{"compound": "a-InGaZnO4 (low density, 5.53 g/cc)", "system": "O atom (bonded to 1 Ga and 3 Zn; 2.74 Å from the defect) at interstitial H (charge -1; as H on metal; nearest metals Zn at 1.7 Å, In at 1.9 Å, Ga at 3.1 Å, Ga at 3.4 Å and Zn at 3.4 Å)", "method": "r²SCAN", "remark": "not checked against measurements; a learned potential made the glass; usually not the lowest form at this charge; without the cell's charged background, about 0.2 eV higher per unit of positive charge; with the core hole its sign may differ", "O 1s binding energy shift without final-state effects, relative to the O average in the defect-free film [eV]": 0.48, "initial-state contribution to the O 1s binding energy shift, referenced to the same atom with no defect present [eV]": -0.09}